| Crystal | Space group | System | Method | Remark | Change in relaxed work of separation per Cu atom (bulk-to-surface segregation energy, negative if embrittling) [eV] | Relative change in relaxed work of separation with respect to the pure crystal [%] |
|---|---|---|---|---|---|---|
| hexagonal Ru | P6_3/mmc, no. 194 | (0001) cleavage through a layer of substitutional Cu on Ru sites, Γ_Cu = 15.79 nm⁻² (1 per primitive 2D cell), cell charge q = 0, cleaved between atomic planes spaced by 2.13 Å | PBEsol on rescaled r2SCAN geometries | the same calculation in r2SCAN missed its lab check | -0.75 | -31.8 |